DFT-PBEsol gives Ag₂BiO₃ (space group Pnna) (r2SCAN-relaxed structure, a < b < c) (remark: its Fermi surface is small, so slight doping could change this greatly) a ballistic-limit conductance per cross-sectional area, current crossing the (111) plane of 0.0498 ×10¹⁵ S/m².
scalar-relativistic ωB97M-V gives an isolated pair of neutral Te and Hg atoms (lowest electronic state found, classical scattering by the repulsive part of the potential, by centre-of-mass energy) (remark: not checked against measurements) a cross section for momentum transfer at an energy of 100 eV of 5.86 Å², a cross section for momentum transfer at an energy of 300 eV of 3.91 Å², a cross section for momentum transfer at an energy of 1000 eV of 2.29 Å² and a cross section for momentum transfer at an energy of 3000 eV of 1.28 Å².
DFT-HSE06 predicts that an iron-on-aluminum substitution (FeAl) in ScAl₇N₈ (space group Cm) (chemically ordered alloy, 2a site, 4 N neighbors, mean bond length 1.91 Å) (remark: less sure for a partly filled d or f shell; the host's gap may be too narrow; this method missed its lab check) has a donor level (+/0) above E_v of 0.57 eV, a donor level (+/0) below E_c of 4.81 eV, an acceptor level (0/-) above E_v of 3.19 eV and an acceptor level (0/-) below E_c of 2.18 eV.
optB88-vdW//r2SCAN+rVV10 gives bis(dimethylamino)dimethylsilane adsorbed on amorphous Ta2O5 with 4.7 OH per nm² (1.27 nm² cell) (remark: not checked against measurements; one patch of a glass that a learned potential made; the slab has a lower form) an energy change on adsorption of the intact molecule (negative if bound) of -1.51 eV.
r2SCAN+rVV10 predicts that a surface Zn atom (bonded to 5 O; 1.3 Å below the adsorbate-free surface's top heavy atom) beside the adsorbed product of the step O-H* + O-GaMe2* → (O)2GaMe* + CH4 (earlier: GaMe3 binds at O-H and loses Me as CH4) on a-InGaZnO₄ with OH coverage of 6.9 nm⁻² (surface coverage 0.86 nm⁻²) (remark: one small patch, and a learned potential made the glass; the surface is metastable, as it has a lower form; the product may have lower forms) has a minimum Zn–O bond length of 1.93 angstrom and a longest Zn–O bond of 2.25 angstrom.
HSE06 on r2SCAN geometries gives interstitial Mg in amorphous MgSiO₃ (mean of per-cell minimum-energy sites) (remark: not checked against measurements; a learned potential made the glass; a charge between them is left out, as it didn't stay on the guest) a transition level (2+/0) above E_v of 4.02 eV.
DFT-PBEsol predicts that the band of the Si-O stretch of OH bonded to Si (mixed with the bend of OH bonded to Si; motion of the slab's own bonds; 4 modes per cell) at the reacting site before the step O-H* + SiH2I2 → O-SiH2I* + HI on α-cristobalite SiO₂(101) surface with 4.9 single silanol groups per nm² (cell area 1.6 nm²) (remark: such values missed their lab check in r2SCAN+rVV10) has an intensity-weighted mean harmonic frequency of 905 cm⁻¹.
r2SCAN-D4/SMD//B3LYP-D4 with 12 explicit outer waters predicts that the conversion of [WO₂(C₃H₃O₄)(OH)(H₂O)] to [WO₂(C₃H₃O₄)₂(H₂O)] in water with uptake of C₃H₄O₄ and release of H₂O (ligand, in any protonation state: malonate) (remark: not checked against measurements, and ωB97M-V/SMD's mean absolute error on binding constants is 1.8 log units; a species often fell apart among outer waters) has a decimal logarithm of the equilibrium constant K at 25 °C of -1.2.
scalar-relativistic ωB97M-V gives an isolated pair of neutral K and Cr atoms (lowest electronic state found, relative to the separate atoms) (remark: not checked against measurements) an interaction energy ΔE_int at 0.2 Å of 8742.0 eV, an interaction energy ΔE_int at 0.25 Å of 5498.0 eV, an interaction energy ΔE_int at 0.3 Å of 3603.9 eV, an interaction energy ΔE_int at 0.35 Å of 2442.0 eV, an interaction energy ΔE_int at 0.4 Å of 1701.0 eV and an interaction energy ΔE_int at 0.45 Å of 1224.2 eV.
DFT-r2SCAN predicts that TiN (space group Fm3̄m) (tensile axis ∥ [210], all other σ_ij = 0) (remark: past the first instability in r2SCAN) has a shortest interatomic distance d(Ti–N) at the highest stress for pairs that were neighbours before straining of 2.07 angstrom and a maximum Ti–N bond length at peak stress (bonds as defined in the unstrained crystal) of 2.38 angstrom.
ωB97M-V//ωB97X-D3(BJ) gives the gas-phase dissociative ionization e⁻ + MoMe(CO) → MoMe + CO⁺ + 2 e⁻ (remark: not checked against measurements) a thermochemical threshold at 0 K of 15.13 eV.
CCSD(T)//PBE0-D3(BJ) gives the gas-phase reaction [Mo(OH)5]2 → 2 Mo(OH)5 (remark: not checked against measurements; a ground state's spin is unsure) a 298 K dissociation enthalpy of 92.1 kJ mol⁻¹.
RPBE on r2SCAN+rVV10 geometries predicts that one K atom on free-standing graphene with a single C vacancy whose 3 rim atoms are replaced by N (remark: the same calculation in r2SCAN+rVV10 missed its lab check) has a maximum binding energy over all sites, relative to the free atom (positive = bound) of 2.78 eV, a transition-state energy relative to the isolated atom, for passage through the sheet of 5.11 eV, a lowest-energy-site energy with respect to an adatom on the pristine monolayer of -1.90 eV and an energy change from an adatom on the pristine sheet to the transition state for crossing the sheet of 5.99 eV.
HISS gives hydrogen interstitial (H_i) in amorphous In-Ga oxide with In:Ga = 1:5 (structure 7, 180 atoms per cell, E_F = E_C, μ = ½E(H₂)) (remark: a learned potential made the glass; the activation energy is too high, to judge by measurements) an E_f + E_m (lowest formation energy, long-range migration barrier), q = +1 of 1.26 eV.
PBEsol on rescaled r2SCAN geometries gives a freestanding 2.28-nm-thick (110)-oriented thin film of Cu (space group Fm3̄m) (18-atomic-layer film with current flowing along [11̄0] at 300 K) (remark: not checked against measurements) a ballistic-limit G/W of 34.5 G₀/nm, a G_ballistic/A of 1.18 ×10¹⁵ S/m², a ballistic G/A as a fraction of the bulk value of 0.997 and a (σ/τ)/(σ/τ)_bulk at equal constant τ of 0.941.
rev-vdW-DF2 predicts that solid Ti(C8H11)Br3 (C8H11 has SMILES Cc1cc[c-](C)c1C) (molecular crystal in the P1̄ structure, primitive cell of 2 formula units) (remark: this method missed its lab check on differences between like compounds; melting and decomposition are ignored; this method overstates metal-organics' vapor pressures, on average over tenfold; this functional's sublimation energies depend on the pseudopotentials) has a base-10 logarithm of the vapor pressure in Pa at 25 °C of -2.3, a base-10 logarithm of the vapor pressure in Pa at 75 °C of 0.3, a base-10 logarithm of the vapor pressure in Pa at 125 °C of 2.2, a base-10 logarithm of the vapor pressure in Pa at 175 °C of 3.7 and a T_sub at a vapor pressure of 1 Torr of 395 K.
LAK on r2SCAN geometries predicts that an O atom (bonded to 2 Ga and 1 Zn at 1.84 to 2.02 Å) in a-Ga-Zn-O (cation ratio Ga:Zn = 1:1) (defect-free quenched configuration #1) (remark: such values missed their lab check; a learned potential made the glass) has a ¹⁷O quadrupole coupling constant (C_Q) of 4.41 MHz.
scalar-relativistic r2SCAN predicts that an isolated Pd⁰–Hg⁰ atom pair (screened-to-unscreened ratio of the internuclear potential, for the lowest state found) (remark: not checked against measurements) has a V(r)/[Z₁Z₂e²/(4πε₀r)] at a separation of 0.9 Å of 0.00795, a V(r)/[Z₁Z₂e²/(4πε₀r)] at a separation of 1 Å of 0.00561, a V(r)/[Z₁Z₂e²/(4πε₀r)] at a separation of 1.1 Å of 0.00399, a V(r)/[Z₁Z₂e²/(4πε₀r)] at a separation of 1.2 Å of 0.00285, a V(r)/[Z₁Z₂e²/(4πε₀r)] at a separation of 1.3 Å of 0.00202 and a V(r)/[Z₁Z₂e²/(4πε₀r)] at a separation of 1.4 Å of 0.00141.
PBE0-D3(BJ)//ωB97X-D3(BJ) gives the OsH₂ + H⁻ channel of DEA to gaseous OsH₃ (remark: not checked against measurements) a thermochemical threshold at 0 K of 2.33 eV.
PBE0-D3(BJ)//ωB97X-D3(BJ) predicts that MoBr(CO)₃ → Mo(CO)₃ + Br (gas phase) (remark: not checked against measurements) has a bond dissociation energy D_0 of 3.05 eV.
RPBE//rev-vdW-DF2 predicts that cyclo[CCH(O)CH₂CH₂CCHCH₂CH]* + * → cyclo[CCH(O)CH₂CH₂CCHCHCH]* + H* over Rh(211) has a barrier height from the adsorbed reactant to the transition state of 0.53 eV.
r2SCAN-D4//ωB97X-D3(BJ) gives the gas-phase dissociative electron attachment e⁻ + WHF → WF⁻ + H (remark: not checked against measurements) a thermochemical threshold at 0 K of 2.08 eV.
r2SCAN+rVV10//PBE0-D3(BJ) gives the gas-phase reaction Hhfac → CF3CCC(CF3)O + H2O (Hhfac: hexafluoroacetylacetone (enol), hfac: hexafluoroacetylacetonate) (remark: the same calculation in ωB97M-V missed its lab check on main-group barriers) a ΔH‡(298 K), single step of 354.0 kJ mol⁻¹.
r2SCAN+rVV10 predicts that single Cr atom on freestanding pristine monolayer 1H-MoSe₂ (remark: not checked against measurements; assumes that the spin changes freely) has an activation energy for penetration of the sheet from the site where it lands of 1.87 eV.